B on Si's site in NiSi (Pnma) was studied in PBEsol + defect scattering theory (remark: not checked against measurements), where its orientationally averaged specific residual resistivity (dilute limit) equals 2.89 μΩ cm per at.%.

Sc_In in c-In2O3 (in its lowest form at each charge) was studied in DD-r²SCAN (remark: not checked against measurements), where its lowest eigenvalue of the elastic dipole tensor in charge state 0 (positive for lattice expansion) equals -2.9 eV, its median of the three elastic dipole tensor eigenvalues for the defect with charge 0 (positive when the crystal tends to expand) equals -2.7 eV and its maximum eigenvalue of the elastic dipole tensor P_ij for q = 0 (positive = expansive) equals -2.6 eV.

Within r2SCAN, a Zn atom (bonded to 4 O at 1.91 to 2.08 Å) in amorphous oxide of Ga and Zn in the atomic ratio 1:1 (defect-free, quenched sample 1) (remark: such values missed their lab check; a learned potential made the glass) is found to have a ⁶⁷Zn quadrupole coupling C_Q (eQV_zz/h) of -25.2 MHz and an EFG tensor asymmetry of 0.45.

C on O's site next to C on O's site in monoclinic HfO2 (P21/c) (charge -2, on the O site with 4 Hf at 2.14 to 2.25 Å and the O site with 3 Hf at 2.04 to 2.14 Å, atom: C with 1 C at 1.55 Å and 4 Hf at 2.11 to 2.25 Å, part of the defect) was studied in PBEsol ΔSCF on r²SCAN geometries (remark: such values missed their lab check), where its C 1s core-level shift with respect to the carbon interstitial in the +4 charge state equals -10.12 eV.

Within r²SCAN+rVV10, Mg-doped m-Hf0.5Zr0.5O2 (P21/c), 3.12 cat% Mg, with 1.56% compensating O vacancies (stress-free, one quasi-random Zr16Hf15MgO63 cell) is found to have a lattice angle β of 99.3 ° and a unit-cell volume per cation site of 34.63 Å^3.

A surface Ga atom (bonded to 3 O, and to C of the adsorbate; 1.2 Å below the adsorbate-free surface's top heavy atom) beside reacted CF2 (split into CF (on Ga and O) and F (on Ga and Zn)) on bare amorphous InGaZnO4 (coverage 0.86 per nm²) was studied in PBEsol ΔSCF on r²SCAN+rVV10 geometries (remark: its lab check passed, but had no case like this; one small patch, and a learned potential made the glass; its calibration, in a metal, may not carry over; other products may be lower), where its Ga 2p3/2 core-level binding energy (CLBE, from the surface's pre-adsorption vacuum level, aligned to one measured peak) equals 1123.80 eV.

Within harmonic transition-state theory on rev-vdW-DF2, the surface reaction cyclo[C(CH2CH3)CH2CH2CH2CH2](ads) → cyclo[C(CH2CH3)CH2CH2CH2CH](ads) + H(ads) on NiAl(110) with mixed Al/Ni termination (remark: this method missed its lab check on barriers) is found to have a log10 k_fwd (s⁻¹) at 200 °C of 12.7, a log10 k_fwd (s⁻¹) at 300 °C of 13.0, a log10 k_fwd (s⁻¹) at 400 °C of 13.1 and a 300 °C reverse rate constant per site at unit coverages, log10(k/s⁻¹) of 7.5.

Within r²SCAN+rVV10, the reaction Ru(cymene)(chd·H)* + H2 → RuH(cymene)* + chd·H2 on methylated amorphous SiO2 (a model of SiOCH), with 2.8 Si-CH3 and 1.4 OH per nm², carrying the product of O-H* + Ru(cymene)(chd) → O-Ru(cymene)(chd·H)* (1.45 nm² cell) (remark: not checked against measurements; a higher saddle may lie on the way; a lower path may exist; one patch of a glass that a learned potential made; the slab may have a lower form) is found to have a reaction barrier from the adsorbed state of 0.73 eV and an apparent barrier (transition state vs. separated reactants) of 0.65 eV.

A C atom (bonded to H and 2 C, and to Mo of the surface; C-C 1.43 to 1.45 Å, C-surface Mo 2.53 Å) of intact adsorbed pyridine on adsorbate-free Mo(110) (coverage 0.89 per nm²) was studied in r²SCAN ΔSCF on r²SCAN+rVV10 geometries (remark: not checked against measurements), where its core-level C 1s binding-energy shift (relative to C bonded to H and 2 C in gaseous pyridine, 1.39 and 1.39 Å from its heavy neighbours, after adding the adsorbate-free surface's work function) equals -1.83 eV, its initial-state part of the C 1s shift (relative to C bonded to H and 2 C in gaseous pyridine, 1.39 and 1.39 Å from its heavy neighbours, after adding the adsorbate-free surface's work function) equals 1.31 eV and its final-state (screening) part of the C 1s shift (relative to C bonded to H and 2 C in gaseous pyridine, 1.39 and 1.39 Å from its heavy neighbours, after adding the adsorbate-free surface's work function) equals -3.14 eV.

Within ωB97X-D3(BJ), the reaction of Ti(CH3)Cl3 with SiH4 to form Ti(SiH3)(CH3)Cl2 and HCl in the gas phase is found to have an entropy of reaction at 298 K and 1 bar of 28.5 J/(mol K) and a change in zero-point energy on reaction of -6.9 kJ/mol.

Within B3LYP-D4/C-PCM with no outer waters, aqueous [In(H3SiO4)(OH)(H2O)4]⁺ (octahedral, singlet, ligand bound by 1 O, protonated at O ×3; ligand, in any protonation state: silicate) is found to have a maximum harmonic vibrational wavenumber of 3812 1/cm.

Within PBEsol, HfO2 (Pca2₁) doped with Ce at 6.25% of the cation sublattice (clamped to the polar phase's (111) plane at -1% biaxial strain, in its own lowest orientation, one quasi-random Hf30Ce2O64 cell) (remark: not checked against measurements) is found to have a calculated VBM–CBM gap (counting any defect levels) of 2.13 eV.

Within optB88-vdW//rev-vdW-DF2, Si-terminated PtSi(011) slab (axes b < a < c) carrying adsorbed HF (remark: the same calculation in rev-vdW-DF2 missed its lab check) is found to have a ΔE_ads (negative for stable adsorption) of -0.26 eV.

SiHN(CH3)2 adsorbed on Mo/Si-terminated tetragonal MoSi2(110) was studied in RPBE//rev-vdW-DF2 (remark: the same calculation in rev-vdW-DF2 missed its lab check), where its E_form using CH4, NH3, SiH4 and H2 gases as references equals 1.76 eV.

Within r²SCAN molecular dynamics, the S PKA in WS2 (2H polytype, bonded to 3 W, 150-atom cell at 0 K, at r2SCAN+rVV10's lattice, kicked about 3° off the line of one of its bonds, away from that neighbour, 98° from pointing at a bonded neighbour, 133° from the c axis, on a line that passes 0.3 Å from the S atom 4.8 Å ahead, one trajectory after a recoil of 9.95 eV) is found to have an E_kin of the PKA at 4.23 fs of 9.37 eV, an E_kin of the PKA at 5.73 fs of 8.98 eV, an E_kin of the PKA at 8.83 fs of 8.05 eV, an E_kin of the PKA at 12.12 fs of 6.99 eV, an E_kin of the PKA at 17.55 fs of 5.34 eV and an E_kin of the PKA at 26.18 fs of 3.37 eV.

Within PBEsol on HSE06 geometries, Fe on Si's site in β-Si3N4 (P63/m) (charge -2, spin 2, about Cs symmetry, nucleus: Si with 4 N at 1.65 to 1.75 Å, 2.99 Å from the atom with the most spin) is found to have a local spin population from Voronoi analysis of 0.012 electrons.